Calculated properties

## N₂OTi₂ (C2/m)
r2SCAN+rVV10 results
formation enthalpy: -2.2 eV per atom